With r²SCAN, we obtain for an O atom (bonded to 2 In and 1 Zn; 3.95 Å from the defect) at interstitial H (charge -1; as a hydroxyl; nearest metals Zn at 2.4 Å, Zn at 2.4 Å, Ga at 2.7 Å, In at 3.0 Å and Zn at 3.4 Å) in a-InGaZnO4 (low density, 5.24 g/cc) (remark: such values missed their lab check; a learned potential made the glass; metals trap two of the electrons, and in HSE06 such forms are almost never as stable as charge +1; includes a lasting rearrangement of the glass) a quadrupole coupling C_Q of ¹⁷O of 5.12 MHz and a field-gradient asymmetry η of 0.89.